At the harmonic transition-state theory on optB88-vdW//rev-vdW-DF2 level, the reaction MoCp2Cl2* → Mo(cyclo[CCHCHCHCH])CpCl2* + H* on Mo(110) precovered with 11.4 Si per nm² (1.75 nm² cell) (remark: the same calculation in rev-vdW-DF2 missed its lab check on clean surfaces' barriers; the surface itself rearranges; may be too fast, as any rise to the separated fragments isn't counted) shows a log10 of the rate constant of the forward reaction in s⁻¹ at 200 °C of 3.4, a log10 of the rate constant of the forward reaction in s⁻¹ at 300 °C of 5.0, a log10 of the rate constant of the forward reaction in s⁻¹ at 400 °C of 6.2 and a reactive sticking coefficient at 300 °C (log10) of -2.4.